Calculated properties

An ordered monolayer of the aminosilane C10H17NSi (O-H* + R-SiMe2(NMe2) → O-SiMe2R* + HNMe2, R = phenyl) on hydroxylated wurtzite ZnO(0001), with 5.6 bridging OH per nm² (molecules packed at 2.22 per nm², 2 to a cell) was studied in BEEF-vdW on rev-vdW-DF2 geometries (remark: not checked against measurements; the polar slab has an unscreened field), where its average reaction energy per adsorbate (uncoated surface and gas as reference, negative = favourable) equals -0.99 eV.
Within PBEsol, scandium-doped Hf0.25Zr0.75O2 in the polar Pca2_1 phase, Sc on 12.5% of cation sites with compensating V_O on 3.12% of O sites (fully relaxed (zero stress), one Zr21Hf7Sc4O62 SQS realization, single ferroelectric domain, Voigt axes 1 ∥ long lattice vector and 3 ∥ P counted from fluorite) (remark: not checked against measurements; functionals disagree widely) is found to have an e33 of -0.27 C/m².